First-principles data

Within PBEsol, tetragonal chromium niobium oxide CrNbO4 (I41md, #109) is found to have a ρ of 5.412 g/cc, an average nearest-neighbour interatomic distance of 1.927 Å, a lattice parameter along the a axis of 6.571 Å, a c of 5.939 Å and an average distance between Nb and its 6 nearest neighbours of 1.988 Å.

Br substituting for Cl in α-BeCl2 (Ibam) (1 in 20) was studied in HSE06@PBE, where its computed widest gap in the density of states around EF equals 7.522 eV and its computed energy of the lowest unoccupied state relative to the highest occupied state equals 7.522 eV.

LaRh3B2 (P6/mmm) was studied in PBE, where its DOS near EF (about ±0.4 eV) equals 0.454 states/eV per atom.

Within LDA, the monoclinic intermetallic Li4Mg(100) surface (C2/m, #12) (6.8 Å film) is found to have a work function of 2.8 eV.

A N dopant on an O site in hexagonal GeO2 (1 in 18) was studied in PBE, where its substitutional energy equals 4.5 eV.

A sheet of Bi2Sb2SeSTe4 was studied in PBEsol, where its computed Eg equals 0.8 eV.

monoclinic tantalum vanadium oxide TaVO5 (P21/m, #11) was studied in PBEsol, where its formation energy from the elements equals -2.6 eV atom⁻¹.

Within HSE06@PBE, the (110) surface of BN (F-43m) (3.8 Å film) is found to have an EA of 5.2 eV. Measurements on BN (cubic, F-43m) find an electron affinity of -0.3 eV.

Within PBEsol, the rhombohedral bismuth antimonide BiSb(11-20) surface (R3m, #160) (4.4 Å film) (remark: doubtful: so small a gap may close between the k-points) is found to have a computed Eg of 0.1 eV.

Within PET-OMAD-S+D3(BJ) (machine-learned potential), rhombohedral ordered In0.2Al0.8P (R3m, #160) is found to have a volume per atom of 21 Å3/atom.

Within PBE+D3(BJ), a nanosheet of monoclinic BiSbSeTe2 (C2/m, #12) (1 layer) is found to have an EA of 4.3 eV.

Within MACE-MPA-0 (machine-learned potential), monoclinic intermetallic Ni5Cu (Cm, #8) is found to have a formation energy from the elements of 0.0 eV atom⁻¹.